First-principles data

hybrid DFT (HSE06) predicts that orthorhombic ordered MgSn0.5Ge0.5N2 (space group Pmn21, No. 31) (uniaxial [100] strain of -1.5%, laterally clamped) has a calculated smallest valence-to-conduction band gap at the same k-point of 2.862 eV, an energy relative to the unstrained structure of 2.734 meV per atom and a uniaxial stress σ (positive in tension) of -4.657 GPa.
DFT-PBEsol gives tetragonal Ru-Rh-Pt compound RuRh2Pt (space group I-4m2, No. 119) (+0.5% strain applied along the [001] axis) a V/N of 13.8 Å3/atom.
vdW-DF-cx gives tetragonal ordered AlP0.2Sb0.8 (space group I-4, No. 82) a V/N of 27.7 Å3/atom.
DFT-PBEsol gives tetragonal Ba2SeH2 (space group I4/mmm, No. 139) (-1% (100) biaxial strain) an energy relative to the unstrained structure of 1.229 meV per atom and an average in-plane stress (σ_xx + σ_yy)/2 (tensile > 0) of -0.859 GPa.